Q: What does r2SCAN meta-GGA give for CuBSe2 [Pna21]?
A: The rms displacement along one axis at 298 K (Cu) is 0.102 Å, the rms displacement along one axis at 298 K (B) is 0.081 Å and the rms displacement along one axis at 298 K (Se) is 0.074 Å.

Task: estimate the r2SCAN+U+rVV10 result for monoclinic CrCl₃.
Answer: rms displacement along one axis at 298 K (Cr) 0.103 Å and rms displacement along one axis at 298 K (Cl) 0.121 Å

Q: What does r2SCAN meta-GGA give for K2NiF4-type Ca2SiO4 [I4/mmm]?
A: The rms displacement along one axis at 298 K (Ca) is 0.068 Å, the rms displacement along one axis at 298 K (Si) is 0.053 Å and the rms displacement along one axis at 298 K (O) is 0.071 Å.

Task: estimate the r2SCAN+rVV10 result for Bi₂Na₂KRb₃ [P3m1, trigonal].
Answer: rms displacement along one axis at 298 K (Rb) 0.179 Å, rms displacement along one axis at 298 K (K) 0.189 Å, rms displacement along one axis at 298 K (Na) 0.185 Å and rms displacement along one axis at 298 K (Bi) 0.141 Å

Q: What does r2SCAN meta-GGA give for CoYbGe₂ [Cmcm, orthorhombic]?
A: The rms displacement along one axis at 298 K (Yb) is 0.092 Å, the rms displacement along one axis at 298 K (Co) is 0.094 Å and the rms displacement along one axis at 298 K (Ge) is 0.096 Å.

Task: estimate the r2SCAN meta-GGA result for HgMgSi₂As₄ [I4̄, tetragonal].
Answer: rms displacement along one axis at 298 K (Mg) 0.119 Å, rms displacement along one axis at 298 K (Hg) 0.141 Å, rms displacement along one axis at 298 K (Si) 0.091 Å and rms displacement along one axis at 298 K (As) 0.098 Å

Q: What does r2SCAN meta-GGA give for BeCd₃O₄ [Pmn2₁, orthorhombic]?
A: The rms displacement along one axis at 298 K (Cd) is 0.105 Å, the rms displacement along one axis at 298 K (Be) is 0.089 Å and the rms displacement along one axis at 298 K (O) is 0.099 Å.

Task: estimate the r2SCAN+rVV10 result for Cu2MgGeTe4 [I-42m].
Answer: rms displacement along one axis at 298 K (Cu) 0.137 Å, rms displacement along one axis at 298 K (Mg) 0.134 Å, rms displacement along one axis at 298 K (Ge) 0.107 Å and rms displacement along one axis at 298 K (Te) 0.113 Å

Task: estimate the r2SCAN meta-GGA result for ZnAg₂SiO₄ [I4̄, tetragonal].
Answer: rms displacement along one axis at 298 K (Ag) 0.161 Å, rms displacement along one axis at 298 K (Zn) 0.109 Å, rms displacement along one axis at 298 K (Si) 0.094 Å and rms displacement along one axis at 298 K (O) 0.118 Å

Q: What does r2SCAN+rVV10 give for NaMgSb [P4/nmm]?
A: The rms displacement along one axis at 298 K (Na) is 0.177 Å, the rms displacement along one axis at 298 K (Mg) is 0.116 Å and the rms displacement along one axis at 298 K (Sb) is 0.109 Å.

Q: What does r2SCAN meta-GGA give for Mg2PtSi [P63/mmc]?
A: The rms displacement along one axis at 298 K (Mg) is 0.093 Å, the rms displacement along one axis at 298 K (Pt) is 0.070 Å and the rms displacement along one axis at 298 K (Si) is 0.087 Å.

Q: What does r2SCAN+rVV10 give for GaS [P6̄m2, hexagonal]?
A: The rms displacement along one axis at 298 K (Ga) is 0.104 Å and the rms displacement along one axis at 298 K (S) is 0.102 Å.

Task: estimate the r2SCAN+rVV10 result for TbTlSe₂ [R3̄m, rhombohedral].
Answer: rms displacement along one axis at 298 K (Tl) 0.148 Å, rms displacement along one axis at 298 K (Tb) 0.094 Å and rms displacement along one axis at 298 K (Se) 0.097 Å

Task: estimate the r2SCAN meta-GGA result for Ba2Y2O5 [C2/m].
Answer: rms displacement along one axis at 298 K (Ba) 0.084 Å, rms displacement along one axis at 298 K (Y) 0.071 Å and rms displacement along one axis at 298 K (O) 0.091 Å

Q: What does r2SCAN meta-GGA give for RuPSe [P2₁/c, monoclinic]?
A: The rms displacement along one axis at 298 K (Ru) is 0.050 Å, the rms displacement along one axis at 298 K (P) is 0.061 Å and the rms displacement along one axis at 298 K (Se) is 0.056 Å.

Task: estimate the r2SCAN+rVV10 result for Cs2MgCl4 [Pnma].
Answer: rms displacement along one axis at 298 K (Cs) 0.195 Å, rms displacement along one axis at 298 K (Mg) 0.153 Å and rms displacement along one axis at 298 K (Cl) 0.213 Å

Task: estimate the r2SCAN+rVV10 result for BiBa₃N [P6₃/mmc, hexagonal].
Answer: rms displacement along one axis at 298 K (Ba) 0.132 Å, rms displacement along one axis at 298 K (Bi) 0.123 Å and rms displacement along one axis at 298 K (N) 0.117 Å

Q: What does r2SCAN meta-GGA give for ZnSr₂O₃ [Pnma, orthorhombic]?
A: The rms displacement along one axis at 298 K (Sr) is 0.079 Å, the rms displacement along one axis at 298 K (Zn) is 0.078 Å and the rms displacement along one axis at 298 K (O) is 0.086 Å.

Task: estimate the r2SCAN meta-GGA result for Ba2Cu2GaF12 [P-1].
Answer: rms displacement along one axis at 298 K (Ba) 0.101 Å, rms displacement along one axis at 298 K (Cu) 0.084 Å, rms displacement along one axis at 298 K (Ga) 0.082 Å and rms displacement along one axis at 298 K (F) 0.112 Å

Task: estimate the r2SCAN meta-GGA result for orthorhombic Ru₂Si₃.
Answer: rms displacement along one axis at 298 K (Ru) 0.050 Å and rms displacement along one axis at 298 K (Si) 0.081 Å

Q: What does r2SCAN meta-GGA give for AlN [F-43m]?
A: The rms displacement along one axis at 298 K (Al) is 0.055 Å and the rms displacement along one axis at 298 K (N) is 0.058 Å.

Task: estimate the r2SCAN meta-GGA result for ordered Mg₀.₅Zn₀.₅S [Pmc2₁, orthorhombic].
Answer: rms displacement along one axis at 298 K (Mg) 0.109 Å, rms displacement along one axis at 298 K (Zn) 0.108 Å and rms displacement along one axis at 298 K (S) 0.098 Å

Q: What does r2SCAN meta-GGA give for AlCe₃C [Pm3̄m, cubic]?
A: The rms displacement along one axis at 298 K (Ce) is 0.101 Å, the rms displacement along one axis at 298 K (Al) is 0.108 Å and the rms displacement along one axis at 298 K (C) is 0.100 Å.

Task: estimate the r2SCAN+U+rVV10 result for Ni₃MgF₈ [R3̄m, rhombohedral].
Answer: rms displacement along one axis at 298 K (Mg) 0.102 Å, rms displacement along one axis at 298 K (Ni) 0.088 Å and rms displacement along one axis at 298 K (F) 0.097 Å